Simulation summary

At the HSEsol level, NbCuK2Se4 (space group Fddd, orthorhombic) shows an optical permittivity ε_opt of 4.75, a minimum optical phonon frequency at q = 0 of 23 cm-1 and a frequency of the highest optical mode at the Γ point (LO–TO splitting included) of 351 cm-1.

According to r2SCAN+U, Fe4CoZnO8 (space group F-43m, cubic) (remark: without scattering by spins) has a lattice thermal conductivity along the a axis at room temperature from the Boltzmann transport equation with r2SCAN+U of 21.34 W/(m·K), a r2SCAN+U phonon thermal conductivity in the b direction at room temperature from the Boltzmann transport equation of 21.34 W/(m·K), a lattice thermal conductivity along the c axis at room temperature (BTE, r2SCAN+U) of 21.34 W/(m·K), a lattice thermal conductivity along the most conductive direction at room temperature (BTE, r2SCAN+U) of 21.34 W/(m·K) and a directionally averaged isotopically pure lattice thermal conductivity κ_lat at room temperature from the Boltzmann transport equation with r²SCAN+U of 21.50 W/(m·K).

According to DFT (r2SCAN), Ti5Si4(100) surface (space group P4_12_12, tetragonal) has a work function Φ of 4.21 eV.

At the r2SCAN+rVV10 level, Bi2MgCaBa (space group Cmc2_1, orthorhombic) (remark: without spin-orbit coupling) shows a theoretical energy band gap of 0.47 eV.

At the hybrid DFT (HSE06) level, trirutile-type MoLi2F6 shows a HSE06 maximum zone-center phonon frequency without the non-analytical term correction of 639 cm-1.

According to DFT (r2SCAN), BiLaO4(021) surface (space group C2/c, monoclinic) has a surface energy γ of 0.71 J m-2.

According to r2SCAN+rVV10, V3NbO10 (space group P-4m2, tetragonal) has a heat of formation of -2.54 eV per atom.

At the DFT (r2SCAN) level, FeSrO4 (space group I4_1/a, tetragonal) shows a maximum local moment m_max of 1.27 Bohr magnetons, a net magnetization of 0.00 T and an E(lowest non-FM order) − E(FM) of -10 meV per magnetic atom.